First-principles data

- 3C-silicon carbide [F-43m], gold incorporated on the silicon sublattice, 3C polytype, charge 0, spin 3/2, about Td symmetry, nucleus: Si with 4 C at 1.89 Å, 4.36 Å from the atom with the most spin, mean of 6 alike: HSE atomic spin population (Voronoi partitioning) 0.001 electrons